DFT results

DFT (r2SCAN) gives Fe3ZnB2 (C2/m) (remark: the magnetic order is undecided) a largest atomic magnetic moment of 2.26 Bohr magnetons, a μ0M of 0.00 T, a magnitude of the spin polarisation P at the Fermi energy of 0.00 % and a magnetic energy difference ΔE = E_other − EFM (lowest-energy other order) of -3 meV per magnetic atom.
DFT (r2SCAN) gives Hf4NiGa(211) surface (P4/mcc) a work function φ of 4.2 eV.
the RPA on formation and cohesion (on r2SCAN's orbitals) gives CaSbO2I (Cmcm) a RPA atomization energy per atom of 4.12 eV atom⁻¹ and a RPA formation energy of -2.05 eV atom⁻¹.
DFT (r2SCAN) predicts that BaAgP(10-12) surface (P6_3/mmc) has a surface energy of 0.7 J/m².
isotropic Eliashberg theory in r2SCAN predicts that BaNb4O6 (P4/mmm) has a Tc (iso. Eliashberg, r2SCAN) of 0.0 K.
DFT (r2SCAN) gives L21 Co2HfAl a cell volume per atom of 14 Å^3/atom.
DFT (r2SCAN) predicts that Zr3Cu4Ge4 (Immm) has a G-modulus of 74 GPa and an E-modulus of 189 GPa.
hybrid DFT (HSE06) gives AlGeO3 (P-31m) a theoretical smallest direct gap of 5.04 eV.
DFT (r2SCAN) predicts that Ni2HfSb (P63/mmc) has a G-modulus of 69 GPa and an E-modulus of 182 GPa.
hybrid DFT (HSE06) predicts that CsGdS4 (P4/nbm) has a total magnetic moment per atom of 0.0 μ_B/atom.
PBEsol+DMFT at 600 K with a fixed double counting, paramagnetic predicts that ScNi5P2 (Immm) has a paramagnetic DMFT band gap of 0.0 eV, a correlation-induced mass enhancement calculated with DMFT of 1.34, a linear specific-heat coefficient γ (DMFT, per f.u.) of 20.8 mJ/(mol K²), a largest instantaneous local magnetic moment along one axis from DMFT of 1.00 Bohr magnetons and a max. long-lived local moment mz (DMFT, PM phase) of 0.11 Bohr magnetons.
AMSET (on r2SCAN's bands) predicts that In2SbP (I-42d) has an electron mobility in the cell of 8920.2 cm²/(V s) and a hole mobility in the cell of 306.3 cm²/(V s).